Computed values

monoclinic Ca<sub>2</sub>Ni<sub>2</sub>Sm (No. 12), (001) face / RPBE (remark: on (001), nearest to Ni) / activation barrier E<sub>a</sub> for N<sub>2</sub>(ads) dissociation calculated with the RPBE functional 0.36 eV / transition-state energy E<sub>TS</sub> for dissociative adsorption of N<sub>2</sub> with the RPBE functional -0.23 eV / RPBE dissociative adsorption energy of N<sub>2</sub> (adjacent fragments) -1.41 eV
orthorhombic SiSn<sub>2</sub>Zr<sub>5</sub> (No. 63), helium at an interstitial site (He<sub>i</sub>) / r²SCAN / E<sub>b</sub> of one added He atom -1.81 eV / partial atomic volume of a single added He atom 4.8 Å³ / He-induced change in net cell magnetic moment (one atom added) 0.00 μ_B
cubic As<sub>7</sub>Re<sub>3</sub> (No. 229) / r²SCAN / magnetization M 0.00 μB per atom
H<sub>3</sub>C-Si-CH<sub>2</sub>-Si(NH)(O)-F dimer configuration (ε = +1.5%) / GGA-PBE / strain and steric energy 1.24 eV per dimer / ionization potential 4.61 eV